PBEsol gives Ni3TiSi2 (P-6m2) a net spin moment of 0.0 μ_B/atom.
PBEsol predicts that RuZr2Ge2 (P4/mbm) has a mean density of states in a window of roughly ±0.2 eV centred on E_F of 0.342 states/eV per atom.
r²SCAN predicts that Au2Cs3Cl3IBr (I-4m2) has a harmonic average of the effective mass of holes over crystal directions of 0.834 mₑ.
PET-OMAD-S (machine-learned potential) gives Sn4HgPt2 (R-3m) a lowest ω_opt(Γ) (< 0 if imaginary) of 35.99 cm^-1.